- Ga4SbP3 (No. 215): r²SCAN+D4 mixing enthalpy with respect to F-43m GaSb and F-43m GaP 66.44 meV per atom